Simulation summary

optPBE-vdW run on monoclinic Mg₃Pb₃Cu₄In₄ in Cm, Cm order with 38% unlike pairs (remark: doubtful: it includes the strain energy of another functional's geometry) finished: total energy minus that of the C2/m configuration in which 100% of pairs are unlike = -4.941 meV atom⁻¹
vdW-DF-C09 run on K4CdZnSn2 in C2/m, C2/m order with 33% unlike pairs (remark: doubtful: it includes the strain energy of another functional's geometry) finished: total energy minus that of the C2/m configuration in which 100% of pairs are unlike = 0.273 meV atom⁻¹
PET-OMat-S (machine-learned potential) run on monoclinic Rb₄CuAgP₂ in C2/m, C2/m order with 33% unlike pairs finished: total energy minus that of the C2/m configuration in which 100% of pairs are unlike = 1.891 meV atom⁻¹
GGA-PBEsol run on monoclinic ordered Cs₂Mg₀.₅Cd₀.₅Sn in Cm finished: total energy minus that of the C2/m configuration in which 100% of pairs are unlike = 0.469 meV atom⁻¹